RPBE on rescaled r2SCAN geometries gives the bound He–vacancy pair, with the vacancy on the Al site, in titanium trialuminide (TiAl3) (space group I4/mmm) (lowest of the inequivalent Al sites, He coordinated by 4 Ti and 8 Al, vacancy formation included, He from He gas, removed Al referenced to the pure element) (remark: not checked against measurements) an E_sol (no ZPE) of 3.30 eV and a ΔE_sol (with r2SCAN ZPE correction) of 3.36 eV. optB86b-vdW on r2SCAN geometries predicts that Bi on Ta's site in TaC (space group Fm-3m) (remark: not checked against measurements) has a solution energy of Bi relative to bulk Bi and bulk Ta of 7.74 eV. r²SCAN gives substitutional Be in wolfram (W) (space group Pm-3n) (most favorable crystallographically distinct site) (remark: not checked against measurements) an E_sol(Be) vs. bulk Be of 1.03 eV. PBEsol on r2SCAN geometries gives Mn on Nb's site in NbN (space group P-6m2) (remark: not checked against measurements) a solution energy of Mn relative to bulk Mn and bulk Nb of 2.42 eV. PBEsol on r2SCAN geometries predicts that Pd substituting for C in zirconium(IV) carbide (ZrC) (space group Fm-3m) (remark: not checked against measurements) has a heat of solution of palladium (references: bulk Pd, diamond-phase carbon) of 3.46 eV. PBEsol on r2SCAN geometries predicts that Fe substituting for N in divanadium nitride (V2N) (space group P-31m) (most favorable crystallographically distinct site, rich conditions limited only by the pure elements or spontaneous vacancies, no other intermetallics or compounds included) (remark: not checked against measurements) has a solution energy of Fe under V-rich conditions, relative to bulk Fe of 2.28 eV and a solution energy of Fe under N-rich conditions, relative to bulk Fe of 5.65 eV. RPBE on r2SCAN geometries gives interstitial Ru in IrSi (space group Pnma) (remark: not checked against measurements) an E_sol(Ru) vs. bulk Ru of 2.04 eV. optB86b-vdW on r2SCAN geometries gives Os in an interstitial position in dinickel silicide (Ni2Si) (space group Pnma) (remark: not checked against measurements; it pushes an atom of Ni off its site) an E_sol(Os) vs. bulk Os of 3.58 eV. PBEsol on r2SCAN geometries predicts that Hf substituting for Mo in moly disilicide (MoSi2) (space group I4/mmm) (remark: not checked against measurements; may not be converged with the cell's size) has a solution energy of Hf relative to bulk Hf and bulk Mo of 1.06 eV. r2SCAN+rVV10 on r2SCAN geometries predicts that an extra Ir atom in amorphous GeO2 (charge -1, Fermi level at mid-gap, mean over cells' lowest sites) (remark: not checked against measurements; a learned potential made the glass) has an E_sol vs. bulk Ir of 3.75 eV and a dissolution energy with respect to a free Ir atom of -3.82 eV. PBEsol on rescaled r2SCAN geometries predicts that He in an interstitial position in molybdenum mononitride (MoN) (space group Pnma) (He dissolved from He gas into its most stable position, adjacent to 4 N and 3 Mo) (remark: not checked against measurements; the defect's cell may have distorted, which slightly raises its energy) has an E_sol (no ZPE) of 4.76 eV and a ΔE_sol (with r2SCAN ZPE correction) of 4.92 eV. r²SCAN predicts that the S–vacancy complex in aluminium (Al) (space group Fm-3m) (relative to the vacancy-free host, S adjacent to 9 Al, H2S as S source and H2 as by-product) (remark: not checked against measurements) has an E_sol (no ZPE) of 1.02 eV and a solution energy E_sol including zero-point energy of 0.91 eV.